{"formula": "Mo adatom bearing a cyclic C(CH2)CHCHCHCHCH ligand on Mo(110)", "xc": "rev-vdW-DF2", "shortest Mo-Mo bond length at the adsorbate/surface interface [Å]": 2.40, "smallest bond length between C of the adsorbate and Mo of the surface [Å]": 2.15, "largest C-C bond length inside the adsorbate [Å]": 1.48, "d(Mo–C) in the adsorbate [Å]": 2.48, "d(Mo–H) in the adsorbate [Å]": 2.14}